Simulation summary

Within r²SCAN, tetragonal Al₂Cu₂PtPdZr₂ (P4̄m2) is found to have a reflection dip wavelength λ_dip of 420 nm and a reflectance at the dip of 37 %. Within r²SCAN, La6CuAu5 (Immm) is found to have a reflection dip wavelength λ_dip of 750 nm and a reflectance at the dip of 54 %. Within r²SCAN, Ag5InSn (P4/mmm) is found to have a reflection dip wavelength λ_dip of 510 nm and a reflectance at the dip of 62 %. Within r²SCAN, orthorhombic SnSr₂N₂ (Cmce) is found to have a reflection dip wavelength λ_dip of 750 nm and a reflectance at the dip of 19 %. orthorhombic CdCu₂GeTe₂Se₂ (Fmm2) was studied in r2SCAN+rVV10, where its reflection dip wavelength λ_dip equals 620 nm and its reflectance at the dip equals 26 %. 1T-TiSeS (P3m1) was studied in r2SCAN+rVV10, where its reflection dip wavelength λ_dip equals 480 nm and its reflectance at the dip equals 25 %. ScZrAs2 (R-3m) was studied in r²SCAN, where its reflection dip wavelength λ_dip equals 750 nm and its reflectance at the dip equals 33 %. rhombohedral Pt₃Sc₄Ge (R3̄m) was studied in r²SCAN, where its reflection dip wavelength λ_dip equals 440 nm and its reflectance at the dip equals 33 %. Within r²SCAN, tetragonal AgBaO₂ (P4/mmm) is found to have a reflection dip wavelength λ_dip of 480 nm and a reflectance at the dip of 9 %. Within r²SCAN, monoclinic Au₂Mg₃Sr₂ (C2/m) is found to have a reflection dip wavelength λ_dip of 690 nm and a reflectance at the dip of 66 %. Within r²SCAN, orthorhombic ordered Ta₀.₅Nb₀.₅Mo₂ (Cmmm) is found to have a reflection dip wavelength λ_dip of 540 nm and a reflectance at the dip of 55 %. Within r²SCAN, tetragonal Nb₂Y₂Ge₂C (I4/mmm) is found to have a reflection dip wavelength λ_dip of 440 nm and a reflectance at the dip of 41 %. cubic yttrium hypocarbide (Fd3̄m) was studied in r²SCAN, where its reflection dip wavelength λ_dip equals 420 nm and its reflectance at the dip equals 27 %. tetragonal AlMo₂V₅ (I4/mmm) was studied in r²SCAN, where its reflection dip wavelength λ_dip equals 480 nm and its reflectance at the dip equals 54 %. Within r²SCAN, Zr2Ru (P4/mmm) is found to have a reflection dip wavelength λ_dip of 430 nm and a reflectance at the dip of 50 %. cubic HfSc₆S₈ (Fm3̄m) was studied in r²SCAN, where its reflection dip wavelength λ_dip equals 470 nm and its reflectance at the dip equals 4 %. orthorhombic ZnPt₂RhMg₂Y₃ (Amm2) was studied in r²SCAN, where its reflection dip wavelength λ_dip equals 520 nm and its reflectance at the dip equals 44 %. tetragonal InRu₄Zr₅ (P4/mmm) was studied in r²SCAN, where its reflection dip wavelength λ_dip equals 460 nm and its reflectance at the dip equals 49 %. Within r²SCAN, rhombohedral Al₄PtCaGe₂ (R3̄m) is found to have a reflection dip wavelength λ_dip of 610 nm and a reflectance at the dip of 37 %. Within r²SCAN, YbFe2Si2 (I4/mmm) is found to have a reflection dip wavelength λ_dip of 440 nm and a reflectance at the dip of 37 %. Within r²SCAN, tetragonal GaAu₂LaSi (P4/nmm) is found to have a reflection dip wavelength λ_dip of 720 nm and a reflectance at the dip of 45 %. Within r²SCAN, cubic Pd₆Sr₂Ge (Fm3̄m) is found to have a reflection dip wavelength λ_dip of 390 nm and a reflectance at the dip of 39 %. NiHg (Pm-3m) was studied in r²SCAN, where its reflection dip wavelength λ_dip equals 540 nm and its reflectance at the dip equals 32 %. Within r²SCAN, tetragonal NiNbSrAs₂ (I4̄m2) is found to have a reflection dip wavelength λ_dip of 700 nm and a reflectance at the dip of 37 %.